{"formula": "nadorite (PbSbO₂Cl)", "case": "In_Pb defect, 1/6 substitution", "xc": "DFT (PBE)", "calculated largest gap near EF [eV]": 0.945, "calculated energy gap between occupied and unoccupied states [eV]": 0.422}
{"formula": "In₃NPAs", "sg": "Cm, #8", "xc": "r2SCAN meta-GGA", "E_form [eV atom⁻¹]": -0.19}
{"formula": "Mg₂CdSe₂S", "sg": "Cmc2₁, #36", "xc": "HSE06+D3(BJ)", "calculated largest gap near EF [eV]": 3.163, "calculated energy gap between occupied and unoccupied states [eV]": 3.163}
{"formula": "InGaZnO₄", "sg": "R3m, #160", "case": "neutral Ga_In defect, 28-atom supercell", "xc": "mBJ", "calculated largest gap near EF [eV]": 2.834, "calculated energy gap between occupied and unoccupied states [eV]": 2.834, "experimental value": "undoped InGaZnO4 (phase not stated): band gap = 3.4 eV"}
{"formula": "VOCl", "sg": "Pmmn, #59", "xc": "DFT-LDA", "remark": "doubtful: it includes the strain energy of another functional's geometry", "E_form [eV atom⁻¹]": -1.99, "experimental value": "formation enthalpy = -607 kJ/mol (298 K)"}
{"formula": "SrZn2Sb2", "sg": "P-3m1", "case": "(10-11) surface, 10.4 Å film", "xc": "DFT (PBEsol)", "surface energy per unit area [J/m^2]": 0.62}
{"formula": "SnGePI", "case": "two-dimensional (2D) nanosheet", "xc": "MACE-MPA-0 (machine-learned potential)", "remark": "doubtful: it relaxed to a cell whose proportions differ from the given one's by over 8%", "mean 2D Young's modulus [N/m]": 26.51}
{"formula": "CoAl", "case": "(110) surface slab, about 10 Å thick, with hafnium in place of the outermost aluminum", "xc": "DFT (PBEsol)", "average nearest-neighbor distance [angstrom]": 2.432, "out-of-plane distance between the outermost atoms [angstrom]": 8.662, "substituent–host nearest-neighbor distance in the film [angstrom]": 2.486}